First-principles data

Zn2CdInGa2 (P4mm)
functional: PET-MAD-S 1.6 (machine-learned potential)
energy of mixing from ZnInGa and ZnCdGa in the P4/nmm structure: 3.568 meV/atom